crystal & space group & system & theory & remark & result \\
\hline
Ag4InSn2Sb & Pmm2 & - & AM05 & - & density of states within about 0.2 eV of the Fermi level 0.400 states/eV per atom \\
La4As2SbBi & P2/m & - & DFT-PBEsol & - & density of states within about 0.2 eV of the Fermi level 0.160 states/eV per atom \\
Y3Zn2In3 & P-62m & - & HISS & doubtful: it relaxed to a cell whose proportions differ from the given one's by over 8% & density of states within about 0.2 eV of the Fermi level 0.458 states/eV per atom \\
Sc4CoAu2Ga & R-3m & - & r²SCAN+rVV10 & - & density of states within about 0.2 eV of the Fermi level 0.604 states/eV per atom \\
CoPt7 & Fm-3m & - & r²SCAN+rVV10 & - & density of states within about 0.2 eV of the Fermi level 0.985 states/eV per atom; spin polarisation near the Fermi level -8.23 %; largest spin moment on one atom 2.355 μB \\
beta1-Cu3Al & Fm-3m & uniaxial strain ∥ [111]: -0.5% & DFT (LDA) & - & density of states within about 0.2 eV of the Fermi level 0.257 states/eV per atom; mean Fermi velocity 12.01 10⁵ m/s; energy relative to the unstrained cell 0.304 meV/atom; uniaxial stress, positive in tension -1.524 GPa \\
Sc4Co & I4/m & - & DFT-r2SCAN & - & density of states within about 0.2 eV of the Fermi level 1.110 states/eV per atom \\
ScAlSi2 & P-3m1 & on the lattice of LaAlSi2 & DFT-HSE06 & doubtful & density of states within about 0.2 eV of the Fermi level 0.219 states/eV per atom \\
CaIn2Sb & P4/mmm & - & optPBE-vdW & - & density of states within about 0.2 eV of the Fermi level 0.418 states/eV per atom \\
TiCu2 & Cmcm & - & DFT-HSE06 & - & density of states within about 0.2 eV of the Fermi level 0.321 states/eV per atom; spin polarisation near the Fermi level -5.34 %; largest spin moment on one atom 0.946 μB \\
Nb3VCrN5 & R3m & - & HISS & - & density of states within about 0.2 eV of the Fermi level 0.166 states/eV per atom; spin polarisation near the Fermi level -41.64 %; largest spin moment on one atom 2.611 μB \\
Mg2RhAl & P63/mmc & - & TPSS & - & density of states within about 0.2 eV of the Fermi level 0.566 states/eV per atom \\
HfTiMo2Si4 & Pmm2 & - & DFT-PBEsol & - & density of states within about 0.2 eV of the Fermi level 0.432 states/eV per atom \\
Ga4NAs3 & Cm & sheared by +2.25% between the [010] and [100] axes & MS0 & - & density of states within about 0.2 eV of the Fermi level 0.034 states/eV per atom \\
Sc2SbS & R-3m & on the lattice of Sc2BiS & WC & - & density of states within about 0.2 eV of the Fermi level 0.501 states/eV per atom; mean Fermi velocity 4.442 10⁵ m/s \\
Ir5Ni & P4/mmm & - & GAM & - & density of states within about 0.2 eV of the Fermi level 1.188 states/eV per atom \\